Computed values

## Ag2AsGaO4 [P-3m1]
WC results
remark: doubtful: it includes the strain energy of another functional's geometry
formation energy: -0.88 eV per atom

## HCdOF [Pnma]
r²SCAN results
computed band gap: 2.54 eV